## ZnInGaO4 in R3m, Fe on Ga's site, ordered model, charge +1, 4 unpaired electrons, no free-carrier scattering, 1e20 defects/cm³
PBEsol (partly with r2SCAN force constants) + T-matrix and Boltzmann transport results
remark: the same calculation in r2SCAN missed its lab check on dopants that give free carriers; the defect's scattering is probably a little low; leaves out scattering by the defect's spin or reorientation; the change in the bonds probably reaches beyond the atoms calculated; the real, disordered material conducts heat much less well
average inverse relaxation time for phonon-defect scattering at 1 THz: 0.068 ns⁻¹
average inverse relaxation time for phonon-defect scattering at 1.5 THz: 0.32 ns⁻¹